{"formula": "a single Sb adatom on Mo(100)", "xc": "PBEsol", "distance to the nearest Mo atom (at the easiest hop's saddle) [Å]": 2.66, "height above the clean surface's outermost atom (at the easiest hop's saddle) [Å]": 2.09, "Bader charge (at the easiest hop's saddle) [e]": -0.38, "magnitude of its Hirshfeld spin moment (at the easiest hop's saddle) [μB]": 0.00}